Task: estimate the PBEsol result for BaCo2F6 (P-31m).
Answer: compression modulus 67 GPa

Q: What does PBEsol give for MoAl2 (Cmcm)?
A: The compression modulus is 156 GPa.

Q: What does MEAM (force field) give for PdNi3 (C2/m)?
A: The compression modulus is 187 GPa.

Task: estimate the MACE-MPA-0 (machine-learned potential) result for YLu2Ni3In3 (Amm2).
Answer: compression modulus 84 GPa

Q: What does PBEsol give for Cd4ZnTe5 (I-4)?
A: The compression modulus is 43 GPa.

Q: What does HSE06 give for Sr2Ca2Pt2Pd (R3m)?
A: The compression modulus is 46 GPa.

Q: What does PBEsol give for Li2BaSrP2 (C2/m)?
A: The compression modulus is 45 GPa.

Q: What does PBEsol give for V2NiCu (P4/mmm)?
A: The compression modulus is 206 GPa.